formula	symmetry	system	theory	phononic part of the thermal conductivity for heat flow along the crystallographic a axis [W/(m·K)]	lattice thermal conductivity along [010] [W/(m·K)]	c-axis phonon thermal conductivity kph [W/(m·K)]
trigonal MgTiTeO6	P-31c	600 K	r²SCAN	4.0	4.0	2.6